First-principles data

When W₁₀O₃N₁₅ (Cm, #8) is calculated with HSE, the formation enthalpy is -0.59 eV per atom. We ran r²SCAN on ZrCo₂Ag (Pmma, #51) and found that its formation enthalpy is -0.07 eV per atom. We ran r2SCAN+rVV10 on NiCoMoS₄ (P1, #1) and found that its formation enthalpy is -0.62 eV per atom. We ran r2SCANh on SrCa2LaMnFeNb2O12 (Cc) and found that its formation enthalpy is -3.01 eV per atom. When CaSnN₂ (R3̄m, #166) is calculated with r2SCAN+rVV10, the formation enthalpy is -0.70 eV per atom. When TiMnCo4Ge2 (R-3m) is calculated with r²SCAN, the formation enthalpy is -0.38 eV per atom. When V₃O₄ (P2, #3) is calculated with r2SCAN+U, the formation enthalpy is -2.37 eV per atom. We ran r2SCAN+rVV10 on Sn4As2Se (R-3m) and found that its formation enthalpy is -0.17 eV per atom. When NiIn₂GeO₆ (P1, #1) is calculated with r2SCAN+U, the formation enthalpy is -1.76 eV per atom. We ran r²SCAN on CaNi₂P₄ (Fddd, #70) and found that its formation enthalpy is -0.69 eV per atom. We ran r²SCAN on scandium monosilicide (ScSi) (Cmcm, #63) and found that its formation enthalpy is -0.73 eV per atom. When Ca₄HfAs₄ (P2₁/c, #14) is calculated with r²SCAN, the formation enthalpy is -1.30 eV per atom.